Calculations on a configurationally random alloy of Y0.75Sc0.25VO4 (#141) with hybrid DFT (HSE06) yield a gaps to the conduction edge at other points (near k = (0, 0, 0.19)) of 4.53 eV. With DFT (r2SCAN), we obtain for a magnesium-site vacancy next to a magnesium-site vacancy (VMg–VMg) in MgO (remark: the host may rearrange around v_Mg–v_Mg(+1); a lower state of v_Mg–v_Mg(+1) may be missing) a binding energy (positive if they attract) (v_Mg(0) + v_Mg(+1) → v_Mg–v_Mg(+1)) of 0.24 eV. With hybrid DFT (HSE06), we obtain for an interstitial tantalum atom (Ta_{i}) in C-type Sc2O3 a zero phonon line (electron capture at charge +5) of 3.07 eV, a relaxation energy (electron capture at charge +5) of 1.08 eV, a mean phonon energy (electron capture at charge +5) of 67 meV, a lower bound on the Huang Rhys factor (electron capture at charge +5) of 16.1, a classical barrier to nonradiative capture (electron capture at charge +5) of 0.92 eV and an emission peak if radiative (electron capture at charge +5) of 1.99 eV. Calculations on a (010)-oriented alpha-MnMoO4-type CrVO4 surface (terminated by 2 O (out of 6 O), with Cr, a half-occupied layer of V, 4 O (out of 6 O) and Cr2V2O4 beneath) with r2SCAN+U yield an outer atoms move out from slab middle (O) of 0.02 Å. With r2SCAN+rVV10 with HSE06 band edges, we obtain for a magnesium-site vacancy (VMg) in AgMg2GaTe4 (#121) (remark: further charges may be stable) a unpaired electrons (charge -1) of 1 and a unpaired electrons (charge -2) of 0.00. With DFT (r2SCAN), we obtain for a (010)-oriented orthorhombic CoTe2 surface (Te-terminated, with Co beneath) a moment within spheres of topmost atoms (Co) of 1.25 μB. With DFT (r2SCAN), we obtain for the (001) surface of BiFeOTe2 (P1) (ending in Te over Bi) a work function of 4.6 eV. Calculations on a dilute Cr impurity in β-Mn-type Mo3Al2C with DFT (r2SCAN) (remark: it replaces Mo) yield a heat of solution at saturation of -0.04 eV, a change of volume of -2.5 Å³ per solute atom and a solute moment of 2.2 μB. Calculations on a nitrogen-on-selenium substitution (NSe) in Mg2ZnSe2S (#36) with r2SCAN with HSE06 band edges (remark: further charges may be stable) yield a unpaired electrons (charge 0) of 1 and a unpaired electrons (charge -1) of 0.00. With r2SCAN with HSE06 band edges, we obtain for F on O's site in LaSb5O12 (R-3m) (site 18h at 0.12 0.88 0.13) an emission width at 300 K (hole capture at charge -1) of 0.68 eV. Calculations on an oxygen-on-chlorine substitution (OCl) in C3H4BN2Cl3 (#2) (Wyckoff position 2i (0.26, 0.25, 0.94)) with r2SCAN+rVV10 with HSE06 band edges yield a unpaired electrons (charge +1) of 0.00, a unpaired electrons (charge 0) of 1 and a unpaired electrons (charge -1) of 0.00. With DFT (r2SCAN), we obtain for a (110)-oriented Nd3TaO7 surface (#20) (O-terminated, with 2 O beneath and, on the other side, O-terminated, with O and 2 O beneath) a mean surface energy of 1.07 J/m², a filled surface states above valence top of 0.44 eV and a mean tensile surface stress averaged over directions of 1.6 N/m. Calculations on a configurationally random alloy of GdGa0.375Ti0.625O3 (#62) with r2SCAN+U yield a volume of 12 Å³/atom. With DD-RSH-CAM, we obtain for Zr on Ge's site in Ge4Se3S (P-1) (site 2i at 0.24 0.62 0.62) (remark: further charges may be stable) an emission width at 300 K (electron capture at charge +2) of 0.25 eV. Calculations on a selenium-site vacancy (VSe) in Ag2CdSiTeSe3 (#8) (crystallographic site 2a located at 0.85, 0, 0.7) with r2SCAN+rVV10 with HSE06 band edges yield a transition level above valence band (0/-1) of 1.02 eV and a transition level below conduction band (0/-1) of 0.19 eV. Calculations on a self-trapped electron polaron in rhombohedral Bi2Se3 (#166) with r2SCAN+rVV10 (remark: no self-trapped carrier was found) yield a trapping energy of 0.00 eV.